Calculated properties

| Compound | Space group | Theory | Result |
|---|---|---|---|
| ZrRhPtCu | Pmmm, orthorhombic | DFT-r2SCAN | field gradient Vzz (Zr) 2.36 ×10²¹ V/m²; field gradient's asymmetry (Zr) 0.56; quadrupole coupling size (Zr) 10.0 MHz; highest NQR line (Zr) 2.85 MHz; field gradient Vzz (Rh) -9.70 ×10²¹ V/m²; field gradient's asymmetry (Rh) 0.70 |
| Ba2Zr6O13 | C2/m, monoclinic | DFT-r2SCAN | field gradient Vzz (Ba) 9.53 ×10²¹ V/m²; field gradient's asymmetry (Ba) 0.60; quadrupole coupling size (Ba) 54.4 MHz; highest NQR line (Ba) 28.7 MHz |